Simulation summary

Calculations on PtSSe in P2/m with r2SCAN+rVV10 yield a net magnetization of 0.0 μB/atom.
With DFT-r2SCAN, we obtain for LaLu5Rh4 in P4/mmm a frequency of the highest optical mode at q = 0 neglecting LO–TO splitting of 157 cm⁻¹, a wavenumber of the softest optical phonon of 31 cm⁻¹ and a vibrational frequency of lanthanum moving in phase with its own copies of 65 cm⁻¹.
With DFT-HSE06, we obtain for 2H-CuAlO2 in P63/mmc a theoretical Eg (direct) of 3.93 eV.
Calculations on RbNaAgP in P21/m (temperature: 300) with Boltzmann equation in PET-MAD (on a structure that the potential relaxed and DFT didn't) yield a phonon mean free path at 50% cumulative lattice thermal conductivity at 300 K (BTE, machine-learning potential) of 12.5 nm.
With r2SCAN+rVV10, we obtain for NbP2 in C2/m an enthalpy of formation of -0.8 eV per atom.
Calculations on GePtTe in Pca21 with r2SCAN+rVV10 yield an enthalpy of formation of -0.5 eV per atom.
With PBE, for the best-conducting or the mean polarisation, we obtain for RuTa2W5 in Fmmm (wavelength: 633, thickness: 10) a first plasmon energy Ep (best-conducting or mean polarisation) of 14.90 eV.
With DFT-r2SCAN, we obtain for LuYPd2 in Fm-3m a net magnetization of 0.0 μB/atom.
With G0W0@r2SCAN, we obtain for CaS2Sn in I41/amd (start: r²SCAN) a minimum over k of Ec(k) − Ev(k) in r2SCAN-based G0W0 of 1.17 eV and a r2SCAN-based G0W0 direct–fundamental gap difference of 0.03 eV.
Calculations on I2Pb in I41/amd with r2SCAN+rVV10 yield a density of 5.88 g/cm^3 and a cohesive energy Ec of 2.68 eV per atom. In experiments on I2Pb (P-3m1), the density is 6.2 g/cm³ (300 K) and the cohesive energy is 2.02 eV per atom (heats of formation).
With r2SCAN with spin-orbit coupling, we obtain for F2I4W in I4/m an electronic band gap (r2SCAN meta-GGA, SOC included) of 0.23 eV and a topological bandgap Eg from r2SCAN of 0.00 eV.
With DFT-PBEsol, we obtain for Ca2Cl6Pb in P-31m (window: 120 400) a dominant Raman peak position (120–400 cm⁻¹ window) of 181 cm⁻¹, a Raman efficiency of the most intense line between 120 and 400 cm⁻¹ of 148.5 10⁻⁹ per cm and steradian, a total Raman efficiency S_tot in the 120–400 cm⁻¹ window without LO lines of 289.9 10⁻⁹ per cm and steradian, an integrated intensity of the strongest Raman peak between 120 and 400 cm⁻¹ relative to the whole spectrum of 51 % and a frequency of the highest optical mode at q = 0 neglecting LO–TO splitting of 237 cm⁻¹.